Simulation summary

Formula	Space group	Case	Functional	Remark	Result
Co2NiSi6	C2/m	neutral Ni vacancy, 36-atom cell	LDA	-	electronic DOS in a window of about ±0.4 eV centered on the Fermi energy 0.276 states/eV per atom
rhombohedral AlScY2O6	R3	-	GW (G0W0@PBE)	-	calculated Eg 6.6 eV
trigonal Al3Ga3P2As4	P3m1	-	PBE+D3(BJ)	doubtful: it includes the strain energy of another functional's geometry	ΔHf -0.4 eV per atom
trigonal Sn2CuAu	P3m1	lead-on-tin substitution (Pb_Sn) (site 3 of 6), Pb doping level: 5.56%	PBEsol	-	cell parameter a 4.231 angstrom; lattice parameter c 15.77 angstrom; mean distance between the dopant and its 6 nearest neighbours 2.837 angstrom; volume change per atom 0.328 %
Ni3Pt5GeSi3	Pm	-	PET-OMat-S (machine-learned potential)	doubtful: the cell and its end members may not have kept one structure	energy relative to the composition-weighted average of Ni8GeSi3 and Pt8GeSi3 in their Pm forms 26.98 meV atom⁻¹
trigonal ordered Mg0.5Zn0.5O	P3m1	neutral vacancy on the zinc sublattice (V_Zn), biaxially strained by +2% in the (0001) plane, cell of 36 atoms	PBE	-	total spin magnetic moment of the cell 2 μB; maximum local spin moment 0.294 μB
monoclinic Sn2Ni3Sb2(001) surface	C2/m	10.1 Å thick film	r2SCAN	doubtful: it includes the strain energy of another functional's geometry	γ_surf 0.7 J/m²
orthorhombic TiHfGe2Si2	F222	-	PBEsol	-	electronic DOS in a window of about ±0.2 eV centered on the Fermi energy 0.349 states/eV per atom